Computed values

r2SCAN+rVV10 predicts that C14H22O8P2S2 (P-1) has an E_form of -0.52 eV atom⁻¹.

r²SCAN gives Zn₄Ta₂O₉ (P3̄c1, No. 165) an E_form of -2.30 eV atom⁻¹.